Computed values

amorphous InGaZnO4, O atom (bonded to 1 In, 1 Ga and 1 Zn; 3.92 Å from the defect) at an O vacancy holding one H (charge +1; as H on metal; the missing O was bonded to 2 Ga and 1 Zn; nearest metals Zn at 2.2 Å, Ga at 2.2 Å, Ga at 2.4 Å, Zn at 2.8 Å and Ga at 3.2 Å) by r2SCAN (remark: such values missed their lab check; a learned potential made the glass) => NQCC C_Q for ¹⁷O 3.33 MHz, η<sub>Q</sub> 0.52